First-principles data

1. hydroxylated m-HfO₂(-111) with terminal and bridging OH coverages of 2.3 and 2.3 nm⁻², C atom (in C9H24HfN3; bonded to 3 H and N; one of 3 alike) of the adsorbed product of the step O-H* + Hf(NEtMe)4 → O-Hf(NEtMe)3* + HNEtMe, coverage 0.76 × 10¹⁴ cm⁻²: PBEsol ΔSCF on r²SCAN+rVV10 geometries (remark: not checked against measurements; the product may have lower forms) core-level C 1s binding-energy shift (relative to C bonded to 3 H and N in gaseous Hf(NEtMe)4, a mean over 4 such atoms) -0.12 eV